Calculated properties

## LiBH4 (space group P63mc, hexagonal)
HSE06 results
theoretical band gap: 7.68 eV